PET-MAD-S 1.6 (machine-learned potential) gives orthorhombic VWB4 (space group No. 47) (under uniaxial strain of -1% in the [100] direction) an average volume per atom of 8 Å³/atom.